We ran r²SCAN+rVV10 on BiSb2Te3 (P-3m1) (remark: metallic, and in good metals electrons carry most of the heat) and found that its Pugh ratio (K/G) is 1.56, its P-wave velocity VP is 2.95 km s⁻¹, its transverse sound velocity is 1.73 km s⁻¹, its average sound velocity is 1.92 km s⁻¹, its Debye temperature (ΘD) is 178 K and its minimum lattice thermal conductivity κ_min is 0.35 W/(m K).

When InAs3O9 (Cc, No. 9) is calculated with r2SCAN meta-GGA, the Pugh ratio (K/G) is 1.60, the P-wave velocity VP is 4.28 km s⁻¹, the transverse sound velocity is 2.50 km s⁻¹, the average sound velocity is 2.77 km s⁻¹, the Debye temperature (ΘD) is 337 K and the minimum lattice thermal conductivity κ_min is 0.86 W/(m K).

We ran r2SCAN meta-GGA on hafnium(IV) nitride (R-3m, No. 166) and found that its Pugh ratio (K/G) is 3.12, its P-wave velocity VP is 5.24 km s⁻¹, its transverse sound velocity is 2.48 km s⁻¹, its average sound velocity is 2.79 km s⁻¹, its Debye temperature (ΘD) is 363 K and its minimum lattice thermal conductivity κ_min is 1.1 W/(m K).

When BaTiP2S8 (P-3, No. 147) is calculated with r2SCAN meta-GGA, the Pugh ratio (K/G) is 1.40, the P-wave velocity VP is 4.76 km s⁻¹, the transverse sound velocity is 2.88 km s⁻¹, the average sound velocity is 3.18 km s⁻¹, the Debye temperature (ΘD) is 337 K and the minimum lattice thermal conductivity κ_min is 0.74 W/(m K).